{"formula": "GeSi2O6", "sg": "C2", "xc": "r2SCAN meta-GGA", "formation enthalpy [eV atom⁻¹]": -2.62}